Simulation summary

N on O's site in amorphous In-Ga oxide (In:Ga = 1:2), at an O site originally bonded to Ga at 1.84 Å, Ga at 1.88 Å, In at 2.17 Å, Fermi level at the conduction band minimum, against ½N2 and ½O2 / HSE06 (relaxed in HSE06) (remark: a learned potential made the glass; not checked against measurements, and a related check on crystals missed; one site in one model) / formation energy (charge 0) 4.73 eV / formation energy (charge -1) 3.79 eV
SiH<sub>2</sub>OC(CF<sub>3</sub>)(CHC(CF<sub>3</sub>)(O)) adsorbed on the Ir (111) facet / RPBE//rev-vdW-DF2 (remark: the same calculation in rev-vdW-DF2 missed its lab check; a pose with a barely broken bond is lower; some starts fell apart, so it may be short-lived) / formation energy (against H2O(g), CH4(g), SiH4(g), HF(g) and H2(g)) 10.76 eV
F on O's site in amorphous In-Zn oxide (In:Zn = 1:5), at an O site originally bonded to Zn at 1.98 Å, In at 2.09 Å, In at 2.10 Å, Fermi level at the conduction band minimum, against ½F2 and ½O2 / DD-PBE0 (remark: a learned potential made the glass; not checked against measurements; one site in one model) / formation energy (charge +1) -1.33 eV
V_Si defect near SiO<sub>2</sub>-covered Si(001) (model 3), interface 2, 4.8 Å deep in Si, site with Si coordination number 4, μ<sub>e</sub> at the VBM of Si, Si as the atomic reservoir / HSE06 (remark: one site in one model; a nearby site is lower; a lower state of another sort isn't counted; the defect moves or rebonds away from this site; the carrier is trapped on other atoms nearby; not converged with the cell's size; not checked against measurements) / formation energy (charge -2) 5.14 eV
RhO(MeCp) adsorbed on Rh(111) / rev-vdW-DF2 (remark: this method missed its lab check) / formation energy (against Rh(s), CH4(g), H2O(g) and H2(g)) 5.90 eV
one N atom replacing one O atom in amorphous In-Zn oxide (In:Zn atomic ratio 1:3), O site with nearest neighbors before doping at 1.95, 2.00, 2.03 Å (Zn) and 2.05 Å (In), E<sub>C</sub> − E<sub>F</sub> = 0, energies referred to ½N<sub>2</sub> and ½O<sub>2</sub> / HSE06 (relaxed in HSE06) (remark: a learned potential made the glass; not checked against measurements, and a related check on crystals missed; one site in one model) / formation energy (charge +1) 5.37 eV / formation energy (charge 0) 4.83 eV / formation energy (charge -1) 3.85 eV
BBB adsorbed on CoSi(100) exposing both Co and Si atoms / rev-vdW-DF2 (remark: this method missed its lab check; the surface itself rearranges; an adsorbed atom has sunk below the surface) / formation energy (against BH3(g) and H2(g)) -1.92 eV
an interstitial O2 molecule in amorphous In-Ga-Zn oxide (In:Ga:Zn = 1:3:2), at a site beside a void where it rests at charge 0 as a triplet O2 molecule, with O bonded to no metal, and O bonded to no metal, Fermi level at the conduction band minimum, against O2 gas / HSE06 (relaxed in HSE06) (remark: a learned potential made the glass; not checked against measurements, and a related check on crystals missed; without dispersion; one site in one model) / formation energy (charge 0) 0.98 eV / formation energy (charge -1) 0.32 eV / formation energy (charge -2) -0.85 eV